Computed values

We ran RPBE ΔSCF on r2SCAN+rVV10 geometries on a surface Ir atom (bonded to 9 Ir, and to O of the adsorbate; level with the adsorbate-free surface's top heavy atom; one of 2 alike) beside intact adsorbed hexafluoroacetylacetone (enol) on bare (111)-oriented iridium surface (adsorbed at a surface density of 0.98 × 10¹⁴ per cm²) (remark: its lab check passed, but had no case like this) and found that its Fermi-referenced Ir 4f7/2 XPS binding energy calibrated to a single measured peak is 60.44 eV and its Ir 4f7/2 BE shift from the substrate signal is -0.37 eV.